Q: What does r2SCAN give for Eu3GeO5 (Cmc21)?
A: The E_f is -2.7 eV/atom.

Q: What does r2SCAN+U give for orthorhombic chromium molybdate?
A: The E_f is -2.1 eV/atom.

Q: What does r2SCAN give for KBeP (C2/m)?
A: The E_f is -0.6 eV/atom.

Task: estimate the r2SCAN result for TlCuMnTeSe2 (P21/m).
Answer: E_f -0.4 eV/atom